{"compound": "Hf₂Nb₂Zn", "space_group": "#139", "system": "(110)-oriented surface, 4.7 Å thick film", "method": "hybrid DFT (HSE06)", "remark": "doubtful", "work function [eV]": 4.37}
{"compound": "strontium arsenide", "space_group": "#71", "system": "(010)-oriented surface, 6.0 Å thick film", "method": "DFT (r2SCAN)", "electron affinity [eV]": 2.33}
{"compound": "Pd3In2Sb", "space_group": "Cmcm", "system": "(100) surface, 12.2 Å film", "method": "DFT (r2SCAN)", "mean nearest-neighbour (NN) spacing [angstrom]": 2.686, "film thickness measured between the outermost atomic centers [angstrom]": 10.12, "minimum distance between any two atoms [angstrom]": 2.637}
{"compound": "TiIr₈", "space_group": "#139", "method": "DFT (r2SCAN)", "volume per atom [Å³ per atom]": 14.3}
{"compound": "LaCuGa", "space_group": "#157", "system": "palladium substituting for copper (next to 3 Ga and 6 La), on 1 of 18 sublattice sites", "method": "DFT (PBEsol)", "electronic density of states near the Fermi level (within about 0.4 eV) [states/eV per atom]": 0.565}
{"compound": "SnPb₂TeO₄Br₂", "space_group": "#38", "method": "B3PW91", "calculated band gap [eV]": 2.64}
{"compound": "Li2MgIn", "space_group": "Fm-3m", "system": "Ni substituting for Li, 1 in 16", "method": "DFT (PBEsol)", "electronic density of states near the Fermi level (within about 0.4 eV) [states/eV per atom]": 0.311}
{"compound": "Ta4Te7S", "space_group": "Pm", "method": "rev-vdW-DF2", "enthalpy of formation [eV per atom]": -0.44}